Within rev-vdW-DF2, an ordered monolayer of the carboxylic acid C7H6O2 (R-COOH → RCOO* + H*, R = phenyl, H* on a surface anion) on bare rutile SnO2(110) (4.66 molecules per nm², 2 per cell) (remark: this kind of calculation missed its lab check; sensitive to the slab's thickness; such changes were mostly too negative) is found to have a WF shift vs. uncoated substrate (flat-band vacuum-level step) of -1.94 eV.

The Au–Te complex (Au_Si–Te_Si) in diamond cubic Si in Fd-3m (M_tot = 1 μ_B at q = 0, M_tot = 0 μ_B at q = -1) was studied in r²SCAN (remark: from an extrapolated curve; such barriers missed their lab check, and real ones can be far lower), where its activation barrier for capture of an electron at charge 0, Marcus model equals 0.01 eV and its Eb (Marcus), hole capture, q = -1 equals 0.72 eV.

polar orthorhombic (Pca21) ZrO2 with Sr on 6.25% of the cation sites and compensating vacancies on 3.12% of the O sites (clamped to the polar phase's (001) plane at 0% biaxial strain, in its own lowest orientation, one quasi-random Zr30Sr2O62 cell) was studied in r2SCAN+rVV10, where its ECN of Sr equals 6.2, its average length of bonds to Sr equals 2.455 Å, its ECN of Zr equals 6.5, its average length of bonds to Zr equals 2.139 Å, its ECN of O equals 3.3 and its average length of bonds to O equals 2.142 Å.

Within rev-vdW-DF2, the reaction cyclo[CCCH2CH2CCCHCH]* + O* → cyclo[CCCH2CHCCCHCH]* + OH* on Ir(100) is found to have a C-H separation at the saddle point for the dissociating bond of 1.55 Å, a r(H···O) of the newly forming bond in the transition structure of 1.11 Å, a magnitude of the imaginary vibrational wavenumber at the saddle point, slab kept rigid of 833 cm^-1, a net Bader charge of the adsorbate at the transition state of -1.20 e and a zero-point vibrational energy correction to the forward reaction barrier of -0.18 eV.

An O atom (bonded to 1 Ga and 2 Zn; 2.54 Å from the defect) at interstitial H (charge -1; as H on metal; nearest metals Zn at 1.6 Å, Zn at 2.2 Å, Zn at 2.4 Å, Zn at 2.8 Å and Ga at 2.8 Å) in gallium zinc oxide (amorphous, 1 Ga per 1 Zn) was studied in r²SCAN (remark: such values missed their lab check; a learned potential made the glass; usually not the lowest form at this charge; includes a lasting rearrangement of the glass), where its oxygen-17 quadrupolar coupling C_Q equals 3.32 MHz and its EFG asymmetry parameter η equals 0.66.

Within PW6B95-D3(BJ)//ωB97X-D3(BJ), the gas-phase protolysis GeCl4 + (CH3)3CNH2 → GeCl3NHC(CH3)3 + HCl is found to have a 298 K reaction enthalpy of 30.8 kJ mol⁻¹.

P on Si's site near Si on Ni's site in orthorhombic Ni2Si in Pnma (replacing one 4c Ni atom whose nearest neighbor is Si at 2.32 Å) was studied in r²SCAN, where its displacement of the P atom from the nearest ideal Si lattice site equals 0.25 Å.

Within ωB97X-D3(BJ), gaseous Sn(CH3)3Cl is found to have a total dipole moment of 3.43 D.

Within r2SCAN+rVV10, the band of the antisymmetric Si-O stretch of O bonded to C and Si (mixed with the O-C stretch of CH3 bonded to O; 2 modes per cell) at the reacting site after the step O-H* + Si(nPr)(OMe)3 → O-Si(OMe)3* + C3H8 on α-cristobalite SiO2(101) with 4.9 single silanols per nm² (1.6 nm² cell) (remark: such values missed their lab check in r2SCAN+rVV10; the product may have lower forms) is found to have a position of the band's lowest-lying mode in the harmonic approximation of 833 cm^-1, a harmonic vibrational frequency of the band's highest mode of 861 cm^-1, an ω_harm for an E-field along the surface normal of 860 cm^-1 and a ν̃_harm for in-plane polarised light of 847 cm^-1.

Within HISS, a near-interface Ga dangling bond (three As neighbours) with an extra F, HfO2 on GaAs(110) (0.9 Å inside GaAs from its lower (110) interface with HfO2 (interface 2)) (remark: one site in one model; the site was built around H, so may be tight; a lower structure may be missing; the passivant also bonds to other atoms; not checked against measurements) is found to have a passivation reaction energy relative to F2 molecules, with the Fermi level at GaAs midgap (negative if exothermic) of -4.36 eV and a ΔE_pass for HF → 1/2 H2 passivation (exothermic < 0), EF at midgap of GaAs of -1.32 eV.

Within r²SCAN, the Ti–vacancy complex (Ti_Si–Vac_Si) in 4H-CSi in P63mc (lowest-energy configuration for each charge state) (remark: not checked against measurements) is found to have a P_min (q = -2, EF at VBM), lowest principal value of the elastic dipole tensor Pij (P > 0 for expansion) of 7.2 eV, an elastic dipole tensor, middle principal component, q = -2, EF at VBM, positive if the defect expands the lattice of 11.2 eV and a largest eigenvalue of the defect force-dipole tensor at charge -2, with the Fermi level at the valence band edge (positive when the defect expands the lattice) of 15.8 eV.

Within PBE0-D3(BJ)/SMD//B3LYP-D4 with 12 explicit outer waters, the aqueous-phase conversion of [Mn(C5H7O2)(H2O)4]⁺ to [Mn(C5H7O2)(OH)(H2O)3] with release of H⁺ (ligand, in any protonation state: acetylacetonate) (remark: the same calculation in ωB97M-V/SMD missed its lab check; the method's mean absolute error on like measurements is 2.2 log units) is found to have a −log₁₀ Ka (T = 25 °C) of 7.7.

the oxygen vacancy after H addition in the near-interface region of Al2O3 (amorphous) on In2O3(001) (bixbyite) (a-Al2O3 side of interface 2, d = 0.0 Å) was studied in r²SCAN (remark: one site in one model; the passivant doesn't stay bonded at the defect; includes a wider rearrangement of the stack; its depth differs with its charge; the same calculation in HSE06 missed its lab check), where its position of the +3/+1 defect level above the bixbyite In2O3 valence band maximum equals 1.55 eV.

Within r2SCAN-D4//ωB97X-D3(BJ), the gas-phase dissociative electron attachment e⁻ + Hf(CF3)(NMe2)3 → Hf(CF3)(NMe2)2 + NMe2⁻ (remark: not checked against measurements) is found to have a minimum energy thermochemically required for the reaction at 0 K of 3.66 eV.

Au on Ba's site in rhombohedral BaTiO3 in R3m (with the pure elements as reservoirs) was studied in HSE06 (remark: not checked against measurements), where its defect formation enthalpy with the Fermi energy at midgap equals 8.45 eV, its defect charge state q (EF at midgap) equals -1 e, its defect formation energy at the valence band maximum (q = +3) equals 6.28 eV, its defect formation energy at the valence band maximum (q = +1) equals 6.43 eV and its defect formation energy at the valence band maximum (q = -1) equals 10.53 eV.

a free-standing (110) film of 4 cation layers cut from non-polar orthorhombic (Pbcn) Hf0.5Zr0.5O2 (indexed on a 5.0 × 5.7 × 5.2 Å cell, Hf and Zr in alternate planes, with 3 H2O taken up on each face per 39 Å² cell) was studied in PBEsol on r2SCAN+rVV10 geometries (remark: not checked against measurements), where its parent bulk phase energy with the monoclinic (P21/c) bulk set to zero equals 146.6 meV per cation.

vacant O site near the boundary between non-crystalline HfO2 and non-crystalline SiO2 (model 2) (1.8 Å into the amorphous HfO2 from interface 1, total charge 0, reaction: among the atoms of the O vacancy + H2, a step that breaks Hf-O, Hf-O, Hf-H, Hf-H, Hf-O and Hf-O and forms Hf-H, Hf-H, Hf-O and Hf-H) was studied in HSE06 + transition-state theory with a kT/h prefactor (remark: one path at one site in one model; a more direct path may be much lower; not checked against measurements), where its base-10 logarithm of the zero-point-corrected forward rate in s⁻¹ at 125 °C equals 7.0, its base-10 logarithm of the zero-point-corrected forward rate in s⁻¹ at 400 °C equals 9.7, its zero-point-corrected log10 of the reverse reaction rate in s⁻¹ at 125 °C equals -3.4 and its zero-point-corrected log10 of the reverse reaction rate in s⁻¹ at 400 °C equals 3.5.

the reaction W(cyclo[CCHCHCHCHCH])(C6H6)* → W(C6H6)* + cyclo[CCHCHCHCHCH]* on W(110) was studied in RPBE//rev-vdW-DF2 (remark: an adsorbate's ring lies on the surface, and has nearly left its metal), where its activation energy (Ea) relative to the adsorbed reactant state equals 0.49 eV.

the dissociation step *CCCHCC → *CCHCC + *C on the (110) facet of RuAl terminated by both Al and Ru was studied in harmonic transition-state theory on optB88-vdW//rev-vdW-DF2 (remark: the same calculation in rev-vdW-DF2 missed its lab check on barriers), where its log10 of the rate constant of the forward reaction in s⁻¹ at 200 °C equals -3.6, its log10 of the rate constant of the forward reaction in s⁻¹ at 300 °C equals -0.6, its log10 of the rate constant of the forward reaction in s⁻¹ at 400 °C equals 1.4 and its log10 of the reverse reaction rate per site in s⁻¹ at unit coverages and 300 °C equals -3.8.

Within HSE06, Hg on the Ti site in tetragonal O3SrTi (charge -1, spin 1/2, about C1 symmetry, nucleus: Ti with 6 O at 1.87 to 2.08 Å, 3.93 Å from the atom with the most spin) (remark: this charge is never the stable one; some of the distortion may be the host's own) is found to have a spin-up minus spin-down p occupation in the atom's PAW sphere of 0.005 electrons and an integrated d spin density inside the atomic PAW sphere of 0.011 electrons.

polar orthorhombic (Pca21) HfO2 with Mg on 3.12% of the cation sites and W on 3.12% of the cation sites (stress-free, one quasi-random Hf30MgWO64 cell) was studied in HSE06 (remark: not checked against measurements), where its one third of the trace of the optical dielectric tensor equals 4.44.

An O atom (neighbours Ga at 2.04 Å (which has 5 O), In at 2.19 Å (4 O), In at 2.20 Å (4 O), In at 2.21 Å (5 O); 2.54 Å from the defect) at an O vacancy with one H 2.5 Å away (charge -1; as H on metal; the missing O was bonded to 4 In; the metals nearest to the vacant site are In at 1.9 Å, In at 2.0 Å, In at 2.0 Å, In at 2.4 Å and In at 3.7 Å) in amorphous multicomponent oxide with In, Ga and Zn cations in a mole ratio of 4:1:1 was studied in LAK on r2SCAN geometries (remark: such values missed their lab check; a learned potential made the glass; the structure isn't a minimum in HSE06; it may ionize in a larger cell; metals trap two of the electrons, and in HSE06 such forms are almost never as stable as charge +1; includes a lasting rearrangement of the glass), where its oxygen-17 quadrupolar coupling C_Q equals -2.53 MHz and its EFG asymmetry parameter η equals 0.24.

An O atom (neighbours Zn at 1.90 Å (which has 4 O), In at 2.13 Å (6 O), In at 2.17 Å (6 O), In at 2.40 Å (6 O)) in amorphous multicomponent oxide with In, Ga and Zn cations in a mole ratio of 5:1:6 (non-defective cell, melt-quench realization 7, spectrum broadened by 1 eV, photon energies calibrated using the experimental ZnO peak) was studied in LAK with a full core hole on r2SCAN geometries (remark: such values missed their lab check; a learned potential made the glass), where its photon energy at which the O K-edge absorption cross section first reaches 0.25 Mb equals 531.85 eV, its centroid energy of the O K-edge absorption spectrum between 528 and 548 eV equals 538.25 eV, its X-ray absorption peak energy Ep (O K edge, 1st of 3 peaks) equals 534.1 eV, its position of the 2nd of 3 oxygen K-edge absorption peaks equals 538.6 eV and its photon energy at the 3rd of 3 O K-edge absorption maxima equals 545.3 eV.

Within r2SCAN ΔSCF on r2SCAN+rVV10 geometries, a Cl atom (bonded to Ta of the surface; one of 2 alike) of reacted SOCl2 (split into OS (on Ta) and 2 × Cl (on Ta)) on adsorbate-free cubic-phase TaN(100) with structural distortion (surface concentration Γ = 0.65 nm⁻²) (remark: not checked against measurements; the thin slab distorts; the surface is metastable, as it has a lower form; the slab is probably too thin, so it may be 0.4 eV off; other products may be lower) is found to have a Cl 2p3/2 binding energy shift relative to Cl bonded to S in gas-phase SOCl2 (work function of the adsorbate-free surface added) of -4.86 eV, a Cl 2p3/2 BE shift, initial-state part (adsorbate-free surface WF added, reference: Cl bonded to S in gas-phase SOCl2) of -2.74 eV and an electronic relaxation part of the work-function-corrected chlorine 2p3/2 XPS shift vs. Cl attached to S in SOCl2 vapour (Φ of the adsorbate-free surface added) of -2.12 eV.